DFT results

RPBE on rescaled rev-vdW-DF2 geometries predicts that Ti in place of one Ru atom 3.0 Å below the Ru(10-10) surface (remark: the same calculation in rev-vdW-DF2 missed its lab check on pure metals) has a formation energy of substitutional Ti on the Ru site (referenced to the elemental solids) of -1.27 eV and a segregation energy relative to the equivalent site 4.6 Å below the surface (negative if this site is favored) of -0.23 eV.

rev-vdW-DF2 predicts that an antiparallel (AP) bilayer with PtSe₂ above HfSe₂ in the sliding transition from initial AbC AcB to final AbC BaC stacking (site letters run upward, cations lowercase and anions uppercase, layers constrained to equal in-plane lattice constants) (remark: not checked against measurements) has an a of 3.723 Å, a change in electrostatic potential difference across the slab (vacuum above minus vacuum below) of -155.4 mV and a switchable 2D sheet polarization (half the size of the change in dipole per area normal to the plane) of 0.688 pC/m.

RPBE//r2SCAN+rVV10 predicts that the reaction O-H* + TiCl4 → O-TiCl3* + HCl (first ligand exchange) on hydroxylated anatase TiO₂(001) (4.7 terminal OH nm⁻²) (1.28 nm² surface cell) (remark: not checked against measurements; a more strongly bound state lies off this path) has an adsorption energy before reaction, E(adsorbed) − E(separated) of 0.21 eV.

r2SCAN-D4//ωB97X-D3(BJ) predicts that the gas-phase dissociative ionization e⁻ + ZnEt(iBu) → ZnEt + iBu⁺ (rearranged) + 2 e⁻ (remark: not checked against measurements) has a thermochemical onset at 0 K of 9.16 eV.